crystal & symmetry & system & method & remark & result \\
\hline
gallium interstitial in amorphous HfO2 & - & q = +1, average of the lowest-energy sites of the cells & r2SCAN & a learned potential made the glass & Bader effective charge of Ga, positive for electron loss 0.82 e; total magnetic moment 0.0 Bohr magnetons \\
wurtzite GaN & P63mc & Sc(Ga)–V(N) complex, charge +1, atom: Ga with 3 N at 1.92 to 1.95 Å, 2.0 Å from the defect & r2SCAN & the vacancy's electrons may be shared out unevenly & Ga Bader charge q (ground state) 1.15 e; Bader charge difference Δq of Ga (defective minus pristine crystal) -0.46 e \\
clean GaAs(110) surface & - & surface Ga atom (bonded to 3 As, and to S of the adsorbate; 0.2 Å below the adsorbate-free surface's top heavy atom) beside the adsorbed product of the step H2S → SH* + H* (H2S dissociates at a bond to H), surface coverage 0.74 nm⁻² & r²SCAN on r²SCAN+rVV10 geometries & the product may have lower forms & ground-state QTAIM charge of Ga 0.87 e; q_Bader(Ga) with the core hole (hole charge included) 0.86 e \\
zinc-blende GaP & - & Ga(P) center, charge -2, atom: Ga with 4 Ga at 2.33 Å, part of the defect & r2SCAN & - & Ga Bader charge q (ground state) -0.09 e; Bader charge difference Δq of Ga (defective minus pristine crystal) -0.89 e \\
H-covered Ge(100)-p(2×1) with all dimers doubly occupied (one H per dimer Ge) & - & Ga atom (in C2H6Ga; bonded to 2 C, and to Ge of the surface) of reacted GaMe3 (split into C2H6Ga (on Ge) and CH3 (on Ge)), surface coverage 0.78 nm⁻² & r²SCAN on r²SCAN+rVV10 geometries & other products may be lower & ground-state QTAIM charge of Ga 1.02 e; q_Bader(Ga) with the core hole (hole charge included) 1.08 e; core-hole-induced increase in the adsorbate's Bader electron count (overestimates CT) 0.60 \\